Simulation summary

monoclinic ordered In0.75Al0.125Ga0.125N [Cm] | LDA | energy of mixing ΔE_mix (reference states: In3GaN4 and In3AlN4, both in space group Cm): 0.471 meV atom⁻¹